- dissociative electron attachment to gas-phase CH3 yielding H⁻ and CH2: B2GP-PLYP-D3(BJ)//ωB97X-D3(BJ) (remark: not checked against measurements) reaction threshold energy from thermochemistry at 0 K 4.16 eV
- gas-phase dissociative electron attachment e⁻ + SnMe2(OH) → SnMe2 + OH⁻: B2GP-PLYP-D3(BJ)//ωB97X-D3(BJ) (remark: not checked against measurements) reaction threshold energy from thermochemistry at 0 K 1.05 eV
- gas-phase ion-pair formation e⁻ + RuMeCl → RuMe⁺ + Cl⁻ + e⁻: ωB97M-V//ωB97X-D3(BJ) (remark: not checked against measurements; a ground state's spin is unsure) reaction threshold energy from thermochemistry at 0 K 7.57 eV
- the gas-phase dissociative electron attachment e⁻ + WFCl → WCl⁻ + F: r²SCAN-D4//ωB97X-D3(BJ) (remark: not checked against measurements; a ground state's spin is unsure) reaction threshold energy from thermochemistry at 0 K 4.38 eV
- gas-phase dissociative electron attachment e⁻ + Rh(C5Me5) → Rh + C5Me5⁻: ωB97M-V//ωB97X-D3(BJ) (remark: not checked against measurements; a ground state's spin is unsure; an atom's spin-orbit lowering may be too small) reaction threshold energy from thermochemistry at 0 K 1.79 eV
- gas-phase ion-pair formation e⁻ + NiCl2(py) → NiCl2⁻ + pyridine⁺ + e⁻, py: pyridine: r²SCAN-D4//ωB97X-D3(BJ) (remark: not checked against measurements) reaction threshold energy from thermochemistry at 0 K 7.55 eV
- gas-phase ion-pair formation e⁻ + Si(O)MeF → Si(O)Me⁺ + F⁻ + e⁻: CCSD(T)//ωB97X-D3(BJ) (remark: not checked against measurements) reaction threshold energy from thermochemistry at 0 K 11.24 eV
- gas-phase dissociative electron attachment e⁻ + Zr(iPr)(OMe)3 → Zr(iPr)(OMe)2⁻ + OCH3: r²SCAN-D4//ωB97X-D3(BJ) (remark: not checked against measurements) reaction threshold energy from thermochemistry at 0 K 4.64 eV
- gas-phase dissociative ionization e⁻ + ZnCl(dmp) → ZnCl⁺ + dmp + 2 e⁻, dmp: 3-dimethylaminopropyl: ωB97M-V//ωB97X-D3(BJ) (remark: not checked against measurements) reaction threshold energy from thermochemistry at 0 K 12.47 eV
- gas-phase ion-pair formation e⁻ + GaMe2(NH3) → GaMe(NH3)⁺ + CH3⁻ + e⁻: r²SCAN-D4//ωB97X-D3(BJ) (remark: not checked against measurements) reaction threshold energy from thermochemistry at 0 K 8.30 eV
- gas-phase EI fragmentation Co(SiH3) + e⁻ → [SiH3]⁺ + Co + 2e⁻: r²SCAN-D4//ωB97X-D3(BJ) (remark: not checked against measurements) reaction threshold energy from thermochemistry at 0 K 10.75 eV
- gas-phase dissociative electron attachment e⁻ + BEtCl2 → BCl2 + C2H5⁻: PBE0-D3(BJ)//ωB97X-D3(BJ) (remark: not checked against measurements) reaction threshold energy from thermochemistry at 0 K 4.63 eV